Simulation summary

According to HSE06, Ga4SeS3Te2 (Cm) has a computed electronic band gap of 2.90 eV.

According to HSE06, Cd2Si2P3Sb (C2) has a computed smallest valence-to-conduction band gap at the same k-point of 1.492 eV.

At the TPSS level, Rh2Sn3Pb (Fmm2) shows a density of states N(E) averaged over approximately E_F ± 0.2 eV of 0.427 states/eV per atom.

According to r2SCAN, Cu2GaScS4 (I-42m) has a lowest Γ-point phonon frequency excluding acoustic modes (imaginary reported as negative) of 74.79 1/cm, an average electronic part of the relative permittivity of 7.367 and an orientationally averaged refractive index in the long-wavelength limit of 2.714.

According to r2SCAN, SnZrCl6 (R-3) has a formation energy from the elements of -1.73 eV per atom.

According to PBEsol, Mg2Zn3Se4Te (Imm2) (at 6 GPa) has a lowest Γ-point phonon frequency excluding acoustic modes (imaginary reported as negative) of 25.38 1/cm, an average electronic part of the relative permittivity of 6.460 and an orientationally averaged refractive index in the long-wavelength limit of 2.542.

According to RS-DDH, B3 AlSb (-1% uniaxial strain along [110]) has a computed electronic band gap of 1.56 eV. Experiment gives unstrained AlSb (zincblende, F-43m) a band gap of 1.62 eV.

According to WC, Al2Se2Te (I41md) has a computed smallest valence-to-conduction band gap at the same k-point of 2.524 eV.